DFT results

silver bismuth sulfide [R3̄m, rhombohedral], (101̄4)-oriented surface; the study of adsorption in HSE06+D4 (starting from r2SCAN+D4's structures); CO adsorption energy (HSE06+D4): -0.29 eV